Computed values

Al<sub>3</sub>Ga<sub>5</sub>Se<sub>6</sub>S<sub>2</sub> (P3m1, no. 156), biaxially strained by -1% in the (0001) plane
functional: DFT-LDA
electron effective mass: 0.57 mₑ

CuNa<sub>2</sub>F<sub>4</sub> (P2<sub>1</sub>/c, no. 14), biaxially strained by -0.75% in the (100) plane
functional: GGA-PBEsol
remark: doubtful
electron effective mass: 4.26 mₑ